Computed values

crystal & symmetry & case & theory & remark & effective E$_a$ of diffusion by the Si vacancy mechanism at 300 °C, basal plane, sum of formation and migration energies [eV] & effective E$_a$ of diffusion by the W vacancy mechanism at 300 °C, basal plane, sum of formation and migration energies [eV] & total effective activation energy Q for diffusion perpendicular to the c axis by the W antisite/vacancy defect pair at 300 °C, sum of formation and migration terms [eV] & basal-plane apparent activation energy for diffusion by the Si interstitial mechanism at 300 °C, formation plus migration [eV] \\
\hline
Si$_2$W & I4/mmm & Si-rich by 0.2 at.% & RPBE + dilute-defect thermodynamics & the same calculation in r2SCAN missed its lab check on diffusion in compounds; may not be converged with the cell's size & 3.20 & 5.68 & 9.36 & 5.17 \\